DFT results

## F/a-Al2O3 at 7.2 F atoms nm⁻², C atom (bonded to 3 H and O) of intact adsorbed MeOH, coverage 0.90 per nm²
r2SCAN+rVV10 results
remark: one small patch, and a learned potential made the glass; the surface is metastable, as it has a lower form
r(C-H): 1.09 angstrom
r(C-O): 1.46 angstrom
height above the topmost non-hydrogen atom of the adsorbate-free surface: 0.8 angstrom

## α-cristobalite SiO2(101) surface with 4.9 single silanol groups per nm², C atom (in C16H36MgN4; bonded to 3 H and C; C-C 1.52 Å; one of 8 alike) of reacted bis(N,N'-diisopropylacetamidinato)magnesium (turned into C16H36MgN4 (with H2 from the slab, on O)), coverage 0.61 per nm²
r2SCAN+rVV10 results
remark: other products may be lower
r(C-H): 1.09 angstrom
height above the topmost non-hydrogen atom of the adsorbate-free surface: 1.4 angstrom

## bare Mo(110), C atom (in C2H6Si; bonded to 3 H and Si) of the adsorbed product of the step SiMe3* → SiMe2* + Me* (earlier: SiMe3(NMe2) dissociates at its bond to NMe2), coverage 0.89 per nm²
r2SCAN+rVV10 results
remark: the product may have lower forms
r(C-H): 1.09 angstrom
r(C-Si): 1.89 angstrom
height above the topmost non-hydrogen atom of the adsorbate-free surface: 3.6 angstrom

## Si(100)-(2×1), with one H on each dimer atom, C atom (in C6H10; bonded to 2 H and 2 C; one of 2 alike) of reacted 3-hexyne (inserted into a surface Si-Si bond), coverage 0.85 per nm²
r2SCAN+rVV10 results
remark: other products may be lower
r(C-H): 1.09 angstrom
smallest bond length d(C–C): 1.52 angstrom
C-C bond length (max): 1.53 angstrom
height above the topmost non-hydrogen atom of the adsorbate-free surface: 2.9 angstrom